Calculations on substitutional Al on the W site (site 2 of 2) in W2MoVS8 (Pmm2) (1/4 substitution) with PBE+D3(BJ) yield an a of 3.173 angstrom, a cell length b of 11.90 angstrom, a c-axis lattice parameter of 5.486 angstrom, a mean dopant–neighbour distance over the 6 closest atoms of 2.402 angstrom and a per-atom volume change ΔV/V_0 of 1.129 %.